MnSTe (F-43m) / LAK (remark: doubtful: it includes the strain energy of another functional's geometry) / energy of formation: -0.1 eV per atom